First-principles data

compound  space group  theory  avg. Bader vol. (Sc) [Å3]  avg. Bader vol. (Co) [Å3]  avg. Bader vol. (Al) [Å3]
Al4Co2Sc5  Pbam, #55  r²SCAN  11.8  21.4  23.3